an As vacancy near the interface of Al2O3 on As-terminated In0.5Ga0.5As(001), 6.8 Å into the In0.5Ga0.5As from interface 1, the upper As-terminated (001) face of In0.5Ga0.5As against Al2O3, at a site bonded to 2 Ga + 2 In by TASK (remark: one site in one model; the same calculation in HSE06 missed its lab check) => +1/-1 trap level above the In₀.₅Ga₀.₅As valence band edge 0.66 eV